Formula  System  Functional  Remark  Result
the aqueous conversion of [Bi(NH2OH)(OH)(H2O)6]²⁺ (distorted dodecahedral, singlet, ligand bound by 1 amine N, protonated at O on N) to [Bi(NH2OH)(OH)(H2O)5]²⁺ (pentagonal bipyramidal, singlet, ligand bound by 1 O on N, protonated at amine N)  balanced by liquid water; ligand, in any protonation state: hydroxylamine  ωB97M-V/SMD//B3LYP-D4 with no outer waters  not checked against measurements  standard ΔG at 25 °C -20.2 kJ mol⁻¹
amorphous SiO2 with an OH coverage of 4.1 nm⁻²  etch step (*O)2SiF(OH) + HCl(g) → (*O)2SiClF + H2O(g) (HCl replacing OH), at a site where one Si atom starts bonded to F at 1.59, O at 1.59, O at 1.61, O at 1.63 Å, 1.45 nm² cell  transition-state theory on RPBE//r²SCAN+rVV10  r2SCAN+rVV10 missed its lab check on barriers; one patch of a glass that a learned potential made; one site of one small amorphous model; the reference surface relaxed to a lower form; the surface is metastable, as it has a lower form  lg(k/s⁻¹) at 25 °C, reactant already adsorbed -6.8